r2SCAN+rVV10 predicts that a neutral O interstitial in Sr2PbGe2 (Cmmm) (30-atom cell) has a density of states within about 0.4 eV of the Fermi level of 0.340 states/eV per atom.

DFT (PBEsol) predicts that a neutral carbon monovacancy (next to 1 Hf and 5 Nb) in Nb5HfC4 (#2) (30-atom cell) (remark: doubtful: it relaxed to a cell whose proportions differ from the given one's by over 8%) has a density of states within about 0.4 eV of the Fermi level of 0.541 states/eV per atom.

r2SCAN+D4 gives the (11-20) surface of ordered Ba0.5Ca0.5As (#187) (11.8 Å film) (remark: doubtful) a work function of 2.8 eV.

DFT (PBEsol) gives the (11-20) surface of NiCo2Rh (#156) (7.7 Å film) a density of states within about 0.2 eV of the Fermi level of 1.333 states/eV per atom, a spin polarisation near the Fermi level of -52.78 % and a largest spin moment on one atom of 1.983 μB.

PBEsol+DMFT gives the (001) surface of CrInO3 (#62) (7.7 Å film) (remark: not the ground state) a largest lasting moment of a d shell in the paramagnet of 2.909 μB and a largest instantaneous moment of a d shell of 3.046 μB.

r2SCAN+D3(BJ) predicts that a sheet of ZrPtSSe3 (Cm) (1 layer) (remark: doubtful) has a hole mass (harmonic mean over directions) of 0.361 m_e.

r2SCAN meta-GGA gives Rh substituting for Ge in kesterite Cu2ZnGeS4 (I-4) (1 in 4) a net spin moment of the cell of 1 μB and a largest spin moment on one atom of 0.603 μB.

r2SCAN meta-GGA predicts that lead incorporated on the strontium sublattice in SrH2O2 (#62) (1 in 8) has a calculated widest gap near the Fermi level of 4.336 eV and a calculated gap between filled and empty levels of 4.336 eV.

HSE06 hybrid DFT predicts that a (010) film of Cs2Se (about 10 Å thick, with Rb for the outermost Cs) has a calculated band gap of 2.4 eV.

HSE06 hybrid DFT predicts that AlFeCu2O4 (#164) (remark: doubtful: it includes the strain energy of another functional's geometry) has a formation energy of -1.7 eV per atom.

HSE06 hybrid DFT predicts that tin incorporated on the magnesium sublattice in Au6PdMg2 (#12) (1 in 8) has a density of states within about 0.4 eV of the Fermi level of 0.245 states/eV per atom.

HSE06 hybrid DFT gives the (001) surface of cubic BaSi2 (15.0 Å film) (remark: doubtful: so small a gap may close between the k-points) a calculated band gap of 0.0 eV. Measurements on bulk BaSi2 (orthorhombic BaSi2 type, Pnma) find a band gap of 1.3 eV (300 K, indirect).

HSE06 hybrid DFT gives polonium incorporated on the sulfur sublattice in a sheet of ordered ReS0.5Se0.5Te (1 in 6) (remark: doubtful: the cell isn't fully relaxed) an electron affinity of 3.7 eV.

r2SCAN meta-GGA predicts that the (100) surface of NiNb8 (#139) (19.1 Å film) has a density of states within about 0.2 eV of the Fermi level of 1.016 states/eV per atom.

MVS gives the (110) surface of TiMo2 (I4/mmm) (8.8 Å film) a work function of 4.6 eV.

r2SCAN+rVV10 predicts that silicon incorporated on the aluminum sublattice (site 1 of 3) in Al5Ag (#164) (1 in 20) has a density of states within about 0.4 eV of the Fermi level of 0.358 states/eV per atom.

vdW-DF2 predicts that CaBa5 (#123) has a density of states within about 0.2 eV of the Fermi level of 1.413 states/eV per atom.

DFT (PBEsol) gives PtPdCs4Te4 (#12) (remark: doubtful) a mean electronic relative permittivity of 7.285 and a long-wavelength refractive index (mean over directions) of 2.699.

DFT (PBEsol) gives MgBa2S2I2 (#139) a calculated band gap of 2.3 eV.

DFT (PBEsol) gives cobalt incorporated on the iridium sublattice (site 3 of 3) in Ir5Cr4V (#123) (20% Co) a density of states within about 0.4 eV of the Fermi level of 1.088 states/eV per atom.

r2SCAN+rVV10 predicts that Fe2Zn25Se27 (#119) (middle pair) (remark: doubtful: it includes the strain energy of another functional's geometry) has an interaction energy of the pair (negative for attraction) of -0.348 eV.

HSE06 hybrid DFT gives the (110) surface of Pt3Rh5 (#123) (7.7 Å film) (remark: doubtful: it includes the strain energy of another functional's geometry) a surface energy of 2.4 J/m².

DFT (PBEsol) gives GaNiV4 (#65) a formation energy of -0.2 eV per atom.

DFT-LDA predicts that the (010) surface of ordered In0.5Ga0.5S (#11) (11.0 Å film) has an electron affinity of 3.8 eV.

DFT (PBEsol) gives Nb substituting for Ta (site 3 of 3) in Ta6VC7 (R-3m) (16.7% Nb) a density of states within about 0.4 eV of the Fermi level of 0.358 states/eV per atom.

vdW-DF3-opt1 predicts that Ge substituting for Si (10-fold site) in Ti5Si3 (I4/mcm) (1 in 12) has a density of states within about 0.4 eV of the Fermi level of 1.069 states/eV per atom.

DFT (PBEsol) predicts that the (010) surface of Ga5Ge (#65) (17.9 Å film) has a density of states within about 0.2 eV of the Fermi level of 0.408 states/eV per atom.

SevenNet-l3i5 (machine-learned potential) predicts that InAu2IrSc4 (#12) has a volume of 20 Å³ per atom.

SOGGA gives CeCs2I5Br (#8) a calculated band gap of 0.8 eV.

r2SCAN meta-GGA predicts that Au substituting for Pt (next to 2 Ag and 10 Pt) in Pt13Ag3 (P-6m2) (1 in 26) has a density of states within about 0.4 eV of the Fermi level of 0.985 states/eV per atom.

HISS+SOC gives a (100) film of CoGe2 (about 7 Å thick) a density of states within about 0.2 eV of the Fermi level of 0.358 states/eV per atom.

MACE-MPA-0 (machine-learned potential) gives tin incorporated on the indium sublattice (site 2 of 2) in In4AgAu15 (#123) (1 in 8) a substitution energy of 0.4 eV.